Simulation summary

MACE-MPA-0+D3(BJ) (machine-learned potential) predicts that In2AlGaP3As (Cm) (+0.5% biaxial strain in the (010) plane) has a strain energy E_s of 0.552 meV per atom and a mean biaxial stress (tension positive) of 0.742 GPa. MS-B86bl predicts that triclinic LuO2 (lutetium oxide) (P-1) has a computed band gap of 0.00 eV. PBEsol predicts that monoclinic InGaAlAs3 (indium gallium aluminum arsenide) (Cm) has a longitudinal wave velocity of the polycrystalline aggregate of 4.779 km s⁻¹, a transverse elastic wave velocity in the polycrystal of 2.684 km s⁻¹ and a Debye characteristic temperature from elastic data of 306.3 K. MACE-MPA-0 (machine-learned potential) predicts that CuHg2InTeS3 (P1) has a bulk modulus of 46 GPa. r2SCAN gives rhombohedral ordered Hg0.4Zn0.6S (R3m) (-1% [11-20] uniaxial strain) a lowest zone-centre optic mode frequency (negative when imaginary) of 21.62 cm⁻¹. HSE06 gives Co2FeGa (P4/mmm) a magnetic moment of 1.45 μ_B/atom. As measured, Co2FeGa (Fm-3m) has a saturation moment per atom of 1.29 μB. PBEsol predicts that monoclinic CsTlIn2I4 (cesium thallium indium iodide) (P2/m) (+0.5% [010] uniaxial strain) has a strain energy E_s of 0.028 meV per atom and a tension-positive uniaxial stress of 0.041 GPa. r²SCAN+SOC gives tetragonal HfTi2InB (hafnium titanium indium boride) (P4/mmm) a V/N of 17.2 Å³/atom. r2SCAN predicts that KMgAs (P4/nmm) has a highest phonon frequency at q = 0 for the cell used in the calculation of 301.7 cm⁻¹. PET-OMat-S (machine-learned potential) predicts that cubic intermetallic SrCaAuAg (F-43m) has a V/N of 27.2 Å³/atom. SevenNet-l3i5 (machine-learned potential) predicts that rhombohedral LaPtAl4Ge2 (lanthanum platinum aluminum germanide) (R-3m) has a lowest zone-centre optic mode frequency (negative when imaginary) of 49.84 cm⁻¹. r2SCAN predicts that trigonal As2 B1 Ga2 Sb1 (P3m1) has a computed band gap of 0.99 eV. r2SCAN predicts that orthorhombic intermetallic Ta2MnVPt4 (Cmmm) has a lowest zone-centre optic mode frequency (negative when imaginary) of 93.12 cm⁻¹. HSE06 gives tetragonal HfRu2B2 (hafnium ruthenium boride) (I4/mmm) (remark: without LO-TO splitting) a highest optical phonon frequency at Γ of 482 cm⁻¹. HSE06 predicts that CuSnSb2 (Cmmm) (remark: doubtful) has a mean Fermi velocity ⟨v_F⟩ of 9.224 10⁵ m/s. HISS predicts that trigonal As6 C6 Mn2 Os1 (P-31m) (remark: doubtful) has a computed band gap of 0.28 eV.